According to r2SCAN+rVV10, interstitial Ti in zinc-blende InAs (F-43m) (remark: the spin is unsure; a lower state may be missing) has a number of unpaired electrons in the +3 charge state of 1, a number of unpaired electrons in the +2 charge state of 2, a local magnetic moment on the Ti atom in charge state +3, within its PAW sphere of 0.79 μ_B and a local magnetic moment on the Ti atom in charge state +2, within its PAW sphere of 1.33 μ_B.
According to r2SCAN, Cr_i in cubic Cu2O (Pn-3m) (remark: a lower state may be missing) has a number of unpaired electrons in the 0 charge state of 4 and a local magnetic moment on the Cr atom in charge state 0, within its PAW sphere of 3.24 μ_B.
According to r2SCAN+rVV10, Ta_B in h-BN (P6_3/mmc) (remark: the spin is unsure) has a number of unpaired electrons in the +2 charge state of 0.0, a number of unpaired electrons in the +1 charge state of 1, a number of unpaired electrons in the 0 charge state of 2, a number of unpaired electrons in the -1 charge state of 1, a number of unpaired electrons in the -2 charge state of 0.0 and a local magnetic moment on the Ta atom in charge state +1, within its PAW sphere of 0.60 μ_B.
At the r2SCAN level, Ge_Al in B3 AlP shows a number of unpaired electrons in the +1 charge state of 0.0 and a number of unpaired electrons in the 0 charge state of 1.
According to r2SCAN, N_i in monoclinic HfO2 (P2_1/c) (remark: the spin is unsure; a lower state may be missing) has a number of unpaired electrons in the +3 charge state of 0.0, a number of unpaired electrons in the +2 charge state of 1, a number of unpaired electrons in the +1 charge state of 0.0, a number of unpaired electrons in the 0 charge state of 1, a number of unpaired electrons in the -1 charge state of 0.0 and a local magnetic moment on the N atom in charge state +2, within its PAW sphere of 0.52 μ_B.
At the r2SCAN level, Fe_i in zinc blende SiC (remark: a lower state may be missing) shows a number of unpaired electrons in the +2 charge state of 0.0, a number of unpaired electrons in the +1 charge state of 1, a number of unpaired electrons in the 0 charge state of 2 and a local magnetic moment on the Fe atom in charge state 0, within its PAW sphere of 1.49 μ_B.
At the r2SCAN level, La on Al's site in InAl7N8 (Cm) (an ordered alloy, on the 2a site with 4 N neighbours at a mean 1.91 Å) shows a number of unpaired electrons in the +1 charge state of 1, a number of unpaired electrons in the 0 charge state of 0.0 and a local magnetic moment on the La atom in charge state +1, within its PAW sphere of 0.06 μ_B.
According to r2SCAN, B_i in cubic Sc2O3 (Ia-3) (remark: the spin is unsure; a lower state may be missing) has a number of unpaired electrons in the +3 charge state of 0.0, a number of unpaired electrons in the +1 charge state of 0.0, a number of unpaired electrons in the 0 charge state of 1, a number of unpaired electrons in the -1 charge state of 0.0 and a local magnetic moment on the B atom in charge state 0, within its PAW sphere of 0.18 μ_B.
At the r2SCAN level, H on N's site in YAl3N4 (Cm) (an ordered alloy, on the 2a site with 2 Al + 2 Y neighbours at a mean 1.99 Å) shows a number of unpaired electrons in the +2 charge state of 0.0, a number of unpaired electrons in the +1 charge state of 1, a number of unpaired electrons in the 0 charge state of 0.0 and a local magnetic moment on the H atom in charge state +1, within its PAW sphere of 0.00 μ_B.
According to r2SCAN, Se_O in tetragonal ZrO2 (remark: a lower state may be missing) has a number of unpaired electrons in the -3 charge state of 1.
According to r2SCAN+rVV10, In_Ge in α-GeSe has a number of unpaired electrons in the 0 charge state of 1, a number of unpaired electrons in the -1 charge state of 0.0 and a local magnetic moment on the In atom in charge state 0, within its PAW sphere of 0.20 μ_B.
At the r2SCAN level, Se_C in cubic C (Fd-3m) shows a number of unpaired electrons in the +2 charge state of 0.0, a number of unpaired electrons in the +1 charge state of 1, a number of unpaired electrons in the 0 charge state of 0.0, a number of unpaired electrons in the -1 charge state of 1, a local magnetic moment on the Se atom in charge state +1, within its PAW sphere of 0.20 μ_B and a local magnetic moment on the Se atom in charge state -1, within its PAW sphere of 0.20 μ_B.